{"compound": "Zn4Al3", "space_group": "No. 176", "system": "neutral zinc vacancy (next to 3 Al and 9 Zn), supercell size: 28 atoms, chemical potential limit: Al-rich", "method": "r2SCAN", "remark": "doubtful", "E_f [eV]": 0.2}
{"compound": "V3PtN", "space_group": "C2/m", "system": "(100) surface, 8.8 Å film", "method": "HSE03", "remark": "doubtful: it includes the strain energy of another functional's geometry", "specific surface energy [J m-2]": 2.7}
{"compound": "K2CdSnS4", "space_group": "I-42m", "system": "(001) surface, 13.4 Å film", "method": "TASK", "ionization energy [eV]": 6.0}
{"compound": "Sn4S5Te3", "space_group": "No. 156", "system": "neutral sulfur vacancy (site 3 of 5), 36-atom simulation cell, with respect to the elemental phases", "method": "r2SCAN+D3(BJ)", "E_f [eV]": 2.6}
{"compound": "CdSnGeO4", "space_group": "No. 26", "system": "silicon atom occupying a germanium lattice site, 1 out of 4", "method": "HSE06", "theoretical widest DOS gap near the Fermi level EF [eV]": 1.563, "theoretical energy of the lowest unoccupied state relative to the highest occupied state [eV]": 1.563}
{"compound": "W2Cr (001) surface", "space_group": "No. 63", "system": "6.5-Å-thick slab", "method": "PBEsol", "density of states within about 0.2 eV of the Fermi energy [states/eV per atom]": 1.021}
{"compound": "Ga13CN", "space_group": "No. 160", "method": "PET-OMat-S (machine-learned potential)", "arithmetic mean of the Voigt and Reuss shear moduli [GPa]": 32.42, "Hill-averaged Young's modulus [GPa]": 82.29, "highest Gamma-point phonon wavenumber of the calculated cell [cm-1]": 644.7, "Poisson's ratio (Voigt–Reuss–Hill average)": 0.269, "longitudinal sound velocity vl (polycrystalline) [km/s]": 4.489, "shear sound speed (polycrystalline) [km/s]": 2.524}
{"compound": "SrTiF6", "space_group": "Fm-3m", "method": "PBEsol", "remark": "without LO-TO splitting", "highest optical phonon frequency at Γ [cm-1]": 631}
{"compound": "AuCu2", "space_group": "I41/amd", "system": "(001) surface, 17.2 Å film", "method": "HISS", "remark": "doubtful", "density of states within about 0.2 eV of the Fermi energy [states/eV per atom]": 0.278}
{"compound": "La2Rh (11-20) surface", "space_group": "No. 166", "system": "8.5-Å-thick slab", "method": "r2SCAN", "density of states within about 0.2 eV of the Fermi energy [states/eV per atom]": 1.073}
{"compound": "HfRh6Ge3P", "space_group": "No. 187", "system": "neutral hafnium on the germanium site, calculated in a cell of 33 atoms", "method": "r2SCAN", "average outward displacement of the defect's nearest neighbors [angstrom]": 0.070, "maximum displacement of a host atom from its unrelaxed position [angstrom]": 0.185}
{"compound": "Mg5Sc4", "space_group": "No. 139", "system": "indium atom occupying a magnesium lattice site (next to 8 Mg and 4 Sc), dopant: In, 20%", "method": "WC", "density of states within about 0.4 eV of the Fermi energy [states/eV per atom]": 0.930}
{"compound": "TaMnCoGa", "space_group": "No. 216", "method": "r2SCAN", "longitudinal sound velocity vl (polycrystalline) [km/s]": 5.888, "shear sound speed (polycrystalline) [km/s]": 3.345, "Debye temperature from elastic constants [K]": 473.4}
{"compound": "Ba2Ag2Se3", "space_group": "P-1", "system": "Ni substituting for Ag (site 2 of 2), 1 in 8", "method": "r2SCAN+rVV10", "M_tot per cell [μ_B]": 1, "highest spin magnetic moment among all atomic sites [μ_B]": 0.947}
{"compound": "InGaAl3Sb5 (11-20) surface", "space_group": "No. 160", "system": "8.8-Å-thick slab", "method": "HISS", "ionization energy [eV]": 5.3}
{"compound": "Fe2P-type Pt2Ge", "space_group": "No. 189", "method": "HSE06", "density of states within about 0.4 eV of the Fermi energy [states/eV per atom]": 0.184}
{"compound": "MnSbTe", "space_group": "No. 156", "method": "HSE06", "density of states within about 0.2 eV of the Fermi energy [states/eV per atom]": 0.419, "spin polarisation near the Fermi level [%]": -3.28, "highest spin magnetic moment among all atomic sites [μ_B]": 3.890}
{"compound": "ZrCuSiP", "space_group": "No. 129", "method": "PBEsol", "remark": "doubtful", "density of states within about 0.4 eV of the Fermi energy [states/eV per atom]": 0.175}
{"compound": "Ag2CdSiSSe3", "space_group": "Cm", "system": "(010) surface, 4.1 Å film", "method": "HSE06", "average nearest-neighbor distance [angstrom]": 2.349, "height difference between the highest and lowest nuclei in the film [angstrom]": 3.726, "shortest interatomic distance [angstrom]": 2.158}
{"compound": "AgZnTe2", "space_group": "I-42d", "system": "(110) surface, 4.4 Å film", "method": "HSE06", "density of states within about 0.2 eV of the Fermi energy [states/eV per atom]": 0.667}
{"compound": "RbK2LaBr6", "space_group": "No. 146", "system": "yttrium atom occupying a lanthanum lattice site, 1 out of 4", "method": "PBEsol", "substitution energy [eV]": 0.2}
{"compound": "LaPtInGa2", "space_group": "P4/nmm", "system": "(100) surface, 4.4 Å film", "method": "PBEsol", "theoretical energy band gap [eV]": 0.0}
{"compound": "Ba4SrGaAl5", "space_group": "No. 187", "system": "neutral gallium vacancy, calculated in a cell of 44 atoms", "method": "HISS", "density of states within about 0.4 eV of the Fermi energy [states/eV per atom]": 0.466}
{"compound": "Y2RuAgC", "space_group": "No. 123", "system": "zirconium atom occupying an yttrium lattice site, 1 out of 12", "method": "optB88-vdW", "remark": "doubtful: it includes the strain energy of another functional's geometry", "substitution energy [eV]": 0.4}